Calculated properties

Co₃IrPd₄ in P3̄m1, #164 was studied in DFT (r2SCAN), where its ΔE_f equals 0.02 eV per atom. Within DFT (PBEsol), Sc₅InN₅ in P4/mmm, #123 is found to have a ΔE_f of -1.77 eV per atom. Within DFT (r2SCAN), Ta3W13SnBi in I4mm is found to have a ΔE_f of 0.03 eV per atom. Within r2SCAN+rVV10, orthorhombic perovskite BaZrS₃ is found to have a ΔE_f of -2.16 eV per atom.